Calculated properties

## HgAl2Ga2Sb4Te (Pm)
DFT (r2SCAN) results
mean distance from Ga to its 4 nearest neighbours: 2.672 Å
mean distance from Al to its 4 nearest neighbours: 2.678 Å

## MgCdZn$_{2}$O$_{4}$ (Pm, no. 6), nitrogen substitutional on oxygen (N$_{\mathrm{O}}$) (next to 2 Cd, 1 Mg and 1 Zn), doped with 6.25% nitrogen
WC results
net spin moment of the cell: 1 μB
largest spin moment on one atom: 0.574 μB